Br trapped at a vacancy in Pd (space group Fm-3m) (vacancies in equilibrium, under 1 bar each of HBr and H2, if no compound forms) was studied in RPBE on rescaled r2SCAN geometries (remark: not checked against measurements; run without spin, though r2SCAN would give the crystal moments), where its log₁₀ c_eq (dissolved Br atoms per host atom, T = 100 °C) equals -30.0, its log₁₀ c_eq (dissolved Br atoms per host atom, T = 400 °C) equals -18.3 and its log₁₀ c_eq (dissolved Br atoms per host atom, T = 800 °C) equals -12.8.

Within PBEsol on rescaled r2SCAN geometries, interstitial Br in W (space group Pm-3n) (under 1 bar of Br2, if no compound forms) (remark: not checked against measurements) is found to have a log₁₀ c_eq (dissolved Br atoms per host atom, T = 100 °C) of -119.6, a log₁₀ c_eq (dissolved Br atoms per host atom, T = 400 °C) of -68.7 and a log₁₀ c_eq (dissolved Br atoms per host atom, T = 800 °C) of -45.0.

Within r2SCAN meta-GGA, a bromine interstitial defect in orthorhombic IrSi (space group Pnma) (Br_Si plus the kicked-out Si atom, p_HBr = p_H2 = 1 bar, competing compounds not considered) (remark: not checked against measurements; the lowest interstitial has a host atom off its site, which may take a high barrier to reach; the small cell strains the interstitial, raising its energy) is found to have a log₁₀ c_eq (dissolved Br atoms per host atom, T = 100 °C) of -91.1, a log₁₀ c_eq (dissolved Br atoms per host atom, T = 400 °C) of -52.6 and a log₁₀ c_eq (dissolved Br atoms per host atom, T = 800 °C) of -34.6.